DFT results

According to HSE06 on HSE06+D3(BJ) geometries, an S atom (bonded to 3 Mo at 2.36 to 2.37 Å; 3.2 Å from the defect's centre; 1.4 Å into the monolayer MoS2 from the other interface) at an S vacancy (charge -2; spin moment 2 μB; 1.6 Å into the monolayer MoS2 from the interface) in a stack of amorphous Al2O3 on monolayer MoS2 (remark: one small model of the interface) has a ground-state IAO charge of S of -0.22 e. At the HSE06 level, an added S atom (bonded to 3 Al at 2.23 to 2.25 Å; 0.7 Å into the Al0.25Ga0.75N from the interface at the N face (000-1) of Al0.25Ga0.75N) at an N dangling bond (backed by three Al) with S in place of the N (charge 0; 0.7 Å into the Al0.25Ga0.75N from the interface at the N face (000-1) of Al0.25Ga0.75N) in a stack of Al₂O₃-on-Al₀.₂₅Ga₀.₇₅N heterostructure with (0001) substrate orientation (remark: one small model of the interface; the glass has partly ordered) shows a ground-state IAO charge of S of -0.32 e.